Computed values

ordered Ba₂InTe₀.₅Se₃.₅ in P1, no. 1
functional: PET-OMAD-S (machine-learned potential)
remark: doubtful: the cell and its end members may not have kept one structure
energy of mixing from Ba2InTe4 and Ba2InSe4 in the P21/m structure: -3.320 meV/atom